Simulation summary

crystal, space group, case, functional, remark, top zone-centre optical mode [cm⁻¹]
B1 zirconium(III) nitride, -, -, vdW-DF-cx, without LO-TO splitting, 502
HfTiB4, P6/mmm, +2.4% uniaxial strain along [0001], DFT (r2SCAN), without LO-TO splitting, 876